Calculated properties

According to r2SCAN+rVV10, orthorhombic Cr₂OSBr₂ (Pmm2) has an E_f of -1.34 eV atom⁻¹. At the DFT-PBE level, trigonal Co₂Ni₂SiGe (P3m1) shows an electronic DOS in a window of about ±0.2 eV centered on the Fermi energy of 0.752 states/eV per atom, a degree of spin polarisation around EF of -6.96 % and a largest single-site spin moment (m_max) of 0.101 Bohr magnetons. According to revPBE, trigonal AuSbTe₂ (P3m1) has a calculated band-gap energy of 0.00 eV. According to DFT-PBE, hexagonal Ba₂Hf₂Se₃Te₃ (P6̄m2) has a crystal density of 6.432 g cm⁻³, a mean NN distance of 2.962 Å, a lattice parameter a of 7.557 Å, a c-axis length of 6.532 Å and an average of the 8 shortest interatomic distances from the Hf site of 2.903 Å. At the PET-OMat-S (machine-learned potential) level, cubic PbTi₂SnO₆ (Fm3̄m) shows a lowest optical-branch frequency at the BZ center (negative for an imaginary mode) of -198.5 cm⁻¹. At the DFT (r2SCAN) level, trigonal Pb₃S₂Se (P3̄m1) (remark: doubtful) shows a me* of 0.15 m0. According to DFT-PBEsol, CuPt-ordered In₀.₅Ga₀.₅Sb (uniaxial [112̄0] strain of -1%) has a lowest optical-branch frequency at the BZ center (negative for an imaginary mode) of 32.59 cm⁻¹. According to rev-vdW-DF2, monoclinic SnTiMoTe₆ (Cm) (+0.5% (001) biaxial strain) has a lattice parameter a of 14.77 Å, a unit-cell edge length b of 3.751 Å, a c-axis length of 9.215 Å, a crystal density of 6.867 g cm⁻³, a mean NN distance of 2.781 Å and a d_min(Sn–first shell) of 2.955 Å. According to rev-vdW-DF2, YGe2SbTe5 (P3m1) has a lattice parameter a of 4.276 Å, a c-axis length of 17.21 Å, a crystal density of 6.056 g cm⁻³, a mean NN distance of 2.980 Å, a d_min(Te–first shell) of 2.926 Å and a longest Te bond length in the first coordination shell of 3.267 Å. At the DFT-PBE level, cubic SiC₇ (P4̄3m) (+1.6% (001) biaxial strain) shows a lowest optical-branch frequency at the BZ center (negative for an imaginary mode) of 521.3 cm⁻¹. According to CHGNet 0.3.0+D3(BJ) (machine-learned potential), GeSiN2O (Cm) (-3% uniaxial strain along [010]) has a strain energy Es of 5.282 meV per atom and an applied uniaxial stress (σ > 0 for tension) of -4.528 GPa. At the revPBE level, ZrTaNbN3 (C2/c) shows a calculated band-gap energy of 0.00 eV. At the DFT-PBEsol level, B2 CoFe (Pm3̄m) shows an electronic DOS in a window of about ±0.2 eV centered on the Fermi energy of 0.708 states/eV per atom, a ⟨vF⟩ of 3.465 10⁵ m/s, a degree of spin polarisation around EF of -58.06 % and a largest single-site spin moment (m_max) of 2.796 Bohr magnetons. Measurements on it find an ordered moment of 2.8 μB (for Fe, ordered alloy, approximate, neutron diffraction and magnetization). At the PBE+D4 level, hexagonal In₂SbBr (P6̄m2) shows an electronic DOS in a window of about ±0.2 eV centered on the Fermi energy of 0.435 states/eV per atom. According to r2SCAN+D4, trigonal Mg₃Zn₂CdS₃Se₃ (P31m) has a lowest optical-branch frequency at the BZ center (negative for an imaginary mode) of 64.64 cm⁻¹, a mean electronic dielectric constant ε∞ of 4.927 and a polarization-averaged long-wavelength refractive index of 2.220. According to r2SCAN+D4, a two-dimensional crystal of InBiSb₄Se₆Te₃ (+4.8% equibiaxial in-plane strain) has a calculated smallest direct gap of 1.019 eV.